Calculated properties

- Na3Mn2SbO6 (C2/m): r²SCAN+U Néel temperature T_N 29 K, T_MF 72 K, Weiss constant θ -74 K, energy width of the spin-wave spectrum 7.4 meV, maximum spin-wave velocity 3.4 km/s
- FrNiGaF6 (Imma): r²SCAN+U abs(m_spin) on Ni (SOC) 1.75 μ_B
- La2AsTe (R-3m): r²SCAN+rVV10 interband contribution to ε_2 at 0.5 eV 6.5, interband contribution to ε_2 at 0.75 eV 11, interband contribution to ε_2 at 1 eV 3.3, interband contribution to ε_2 at 1.25 eV 1.5, interband contribution to ε_2 at 1.5 eV 0.92, interband contribution to ε_2 at 2 eV 1.7
- HfCu2Ga3 (Cmmm): r2SCAN interband contribution to ε_2 at 0.5 eV 48, interband contribution to ε_2 at 0.75 eV 26, interband contribution to ε_2 at 1 eV 22, interband contribution to ε_2 at 1.25 eV 21, interband contribution to ε_2 at 1.5 eV 18, interband contribution to ε_2 at 2 eV 23
- CuHfTiS4 (Imma): HSE06 calculated E_g (direct) 0.83 eV
- K2HfBr2Cl4 (C2/m): r²SCAN+rVV10 electron effective mass 2.60 m_e
- Ti6PtSn (Pm-3): r2SCAN EFG V_zz (Ti) -3.43 ×10²¹ V/m², η_Q(Ti) 0.53, unsigned quadrupole coupling constant (QCC) of Ti 20.5 MHz, highest Ti NQR frequency 4.26 MHz, EFG V_zz (Pt) 0.00 ×10²¹ V/m², EFG V_zz (Sn) 0.00 ×10²¹ V/m²
- Ba2RhAg (Amm2): r2SCAN partial DOS of Ba 5d states at E_F per eV and Ba atom 0.14, partial DOS of Rh 4d states at E_F per eV and Rh atom 0.20, partial DOS of Ag 4d states at E_F per eV and Ag atom 0.018
- CaVRh2 (P4/mmm): r2SCAN EFG V_zz (Ca) -4.48 ×10²¹ V/m², η_Q(Ca) 0.00, unsigned quadrupole coupling constant (QCC) of Ca 4.42 MHz, highest Ca NQR frequency 0.948 MHz, EFG V_zz (V) -0.84 ×10²¹ V/m², η_Q(V) 0.00
- SrCuMg(PO4)2 (P-1): r2SCAN electron effective mass 23.00 m_e
- Ho4Zr3O12 (P-1): r2SCAN splitting of the top two valence bands 0.00 eV
- TcH2Br6 (C2/c): HSE06 calculated band-gap energy 2.41 eV